DFT results

optPBE-vdW gives the (001) surface of Ta5Nb6Pd (space group Immm) (20.6 Å film) a N(E) within ~0.2 eV of E$_F$ of 1.096 states/eV per atom.
SG4 predicts that RhPt$_2$B (space group #59) has a N(E) within ~0.2 eV of E$_F$ of 0.700 states/eV per atom.
r2SCAN predicts that a (11-20) film of TiMoC (about 8 Å thick, with Hf for the outermost Ti) has a N(E) within ~0.2 eV of E$_F$ of 0.690 states/eV per atom.
r²SCAN+rVV10 predicts that the (001) surface of Pt2Pd8Sn (space group C2/m) (5.9 Å film) has a N(E) within ~0.2 eV of E$_F$ of 1.250 states/eV per atom.
r²SCAN+SOC predicts that a (1 0 0) slab of Hf$_2$Au$_3$ (space group #129) (5.3 Å thick film) has a N(E) within ~0.2 eV of E$_F$ of 0.696 states/eV per atom.
r2SCAN gives a (0 1 0) slab of ZrAgAl (space group #63) (8.0 Å thick film) a N(E) within ~0.2 eV of E$_F$ of 0.535 states/eV per atom.
PBEsol gives a (1 1 0) slab of ScCoPdAl (space group #216) (6.5 Å thick film) a N(E) within ~0.2 eV of E$_F$ of 0.789 states/eV per atom and a spin polarisation near the Fermi level of 1.22 %.
LDA predicts that the (100) surface of Ti2PtNi2 (space group P4/mbm) (10.1 Å film) has a N(E) within ~0.2 eV of E$_F$ of 0.759 states/eV per atom.
HSE03+SOC gives a (1 1 0) slab of Heusler MgPd$_2$Sb (11.4 Å thick film) a N(E) within ~0.2 eV of E$_F$ of 0.324 states/eV per atom.
HISS gives a thin film exposing the (10$\bar{1}$0) face of Y$_2$Pt$_4$InAl (~8 Å thick, outermost Pt replaced by Ni) a N(E) within ~0.2 eV of E$_F$ of 0.477 states/eV per atom.
HSE06 gives VSn$_2$ (space group #181) a N(E) within ~0.2 eV of E$_F$ of 0.251 states/eV per atom, a spin polarisation near the Fermi level of -39.99 % and a largest atomic spin magnetic moment of 1.415 Bohr magnetons.
PBEsol gives a (1 0 0) slab of Sc$_2$Zn$_2$Al (space group #127) (13.4 Å thick film) a N(E) within ~0.2 eV of E$_F$ of 0.795 states/eV per atom.